SrRu2As2 [I4/mmm], -3% strain applied along the [100] axis / r²SCAN / lowest optical phonon at the zone centre (negative if imaginary): 90.82 cm⁻¹
Sb4Ga4P5As3 [Cm] / PET-OMat-S (machine-learned potential) / volume: 25 Å³ per atom
LiAsO2 [R-3m], on the lattice of LiSbO2 / GGA-PBE / calculated band gap: 0.6 eV
Sb2S3, 2D slab, biaxial in-plane strain ε = +1.5% / GGA-PBEsol / calculated smallest direct gap: 1.216 eV
TiMoAlC [P-3m1], (0001) biaxial strain, ε = +1% / GGA-PBEsol (remark: without LO-TO splitting) / highest zone-center phonon: 650 cm⁻¹
Sr2FeBiO6 [I4/mmm] / PBE+U / magnetic moment: 0.0 μB per atom
CdGeBr6 [R3] / PBE+D3(BJ) / electron effective mass: 0.54 electron masses
Pt3Ni3Sn2 [P-4m2], -1.6% uniaxial strain along [110] / GGA-PBEsol / mean transverse strain: 0.498 %
VSiCSn [P3m1] / LDA / magnetic moment: 0.3 μB per atom
ordered Hf0.5Zr0.5Se3, 2D slab, biaxial in-plane strain ε = +1% / PET-OMAD-S (machine-learned potential) / energy relative to the unstrained cell: 1.491 meV/atom / mean in-plane stress, positive in tension: 0.948 N/m
LaCl3 [Fm-3m] / r²SCAN / density: 4.538 g/cm³ / mean distance to the nearest neighbour: 3.078 Å / lattice constant a: 7.107 Å / mean distance from the Cl site to its 8 nearest neighbours: 3.078 Å; vs measured: LaCl3 (hexagonal, P63/m): density = 3.863 g/cm³ (298 K, X-ray density)
W2MoO9 [P-3m1] / GGA-PBEsol / formation energy: -2.1 eV per atom